First-principles data

At the r²SCAN+rVV10//rev-vdW-DF2 level, Al(CH₃)I(a) → AlI(a) + CH₃(a), Al₃Sc(111), Al/Sc termination (remark: the same calculation in rev-vdW-DF2 missed its lab check) shows a reaction barrier measured from the adsorbed reactant of 1.18 eV.
At the r²SCAN+rVV10//rev-vdW-DF2 level, COOH* -> CO₂* + H* on PtSi(011) with Si termination, in the b < a < c setting (remark: the same calculation in rev-vdW-DF2 missed its lab check) shows a reaction barrier measured from the adsorbed reactant of 0.69 eV.
At the RPBE//rev-vdW-DF2 level, the reaction cyclo[CH2CHCHCHCHCH]* → C6H6* + H* on Si-terminated C49-TiSi2(021) (axes a < c < b) (remark: the surface itself rearranges) shows a reaction barrier measured from the adsorbed reactant of 0.28 eV.
According to rev-vdW-DF2, the reaction CH3CH2OH* → CH2CH2OH* + H* on Ru(0001) precovered with 1.9 (EtCp) per nm² (1.59 nm² cell) (remark: this method missed its lab check on clean surfaces' barriers) has a reaction barrier measured from the adsorbed reactant of 0.90 eV and a reverse barrier referenced to the products adsorbed separately of 1.11 eV.
At the RPBE//rev-vdW-DF2 level, the decomposition of surface-bound SiCl₂CH₂CHCH₂ to surface-bound CH₂CHCH₂ and SiCl₂ on silicon-terminated NiSi₂(111) shows a reaction barrier measured from the adsorbed reactant of 1.24 eV.
According to optB88-vdW//rev-vdW-DF2, the H-transfer step from adsorbed CH₃C(CH₃)N to the Mo(111) surface, CH₃C(CH₃)N* → CH₃C(CH₂)N* + H* (remark: the same calculation in rev-vdW-DF2 missed its lab check) has a reaction barrier measured from the adsorbed reactant of 0.45 eV.
According to r²SCAN+rVV10//rev-vdW-DF2, the H-transfer step from adsorbed CH₃C(CH)(CH₃)NH₂ to the Rh(111) surface, CH₃C(CH)(CH₃)NH₂* → CH₃C(C)(CH₃)NH₂* + H* (remark: the same calculation in rev-vdW-DF2 missed its lab check; the slab's lower magnetic state isn't used) has a reaction barrier measured from the adsorbed reactant of 0.29 eV.
At the r²SCAN+rVV10//rev-vdW-DF2 level, the H-transfer step from adsorbed CH₄ to the Ir(211) surface, CH₄* → CH₃* + H* (remark: the same calculation in rev-vdW-DF2 missed its lab check) shows a reaction barrier measured from the adsorbed reactant of 0.22 eV and an apparent activation barrier, referenced to the gas-phase reactant of -0.14 eV.
According to RPBE//rev-vdW-DF2, the elementary step AlHI* → AlH* + I* at the Al/Ni-terminated (110) surface of NiAl has a reaction barrier measured from the adsorbed reactant of 0.39 eV.
According to optB88-vdW//rev-vdW-DF2, the reaction CH3C(CH)NH* → CH3C(CH)N* + H* on Si-terminated CoSi2(111) (remark: the same calculation in rev-vdW-DF2 missed its lab check) has a reaction barrier measured from the adsorbed reactant of 1.20 eV.
According to rev-vdW-DF2, the transformation of surface-bound Ti(NH₂)Cl₄ into surface-bound Ti(HCl)(NH)Cl₃ on the nitrogen/titanium-terminated (100) face of TiN (remark: this method missed its lab check) has a reaction barrier measured from the adsorbed reactant of 1.37 eV.
According to r²SCAN+rVV10//rev-vdW-DF2, the decomposition of surface-bound AlH(CH₃)Cl to surface-bound AlHCl and CH₃ on aluminum-terminated RuAl(100) (remark: the same calculation in rev-vdW-DF2 missed its lab check) has a reaction barrier measured from the adsorbed reactant of 1.56 eV and an apparent activation barrier, referenced to the gas-phase reactant of -0.94 eV.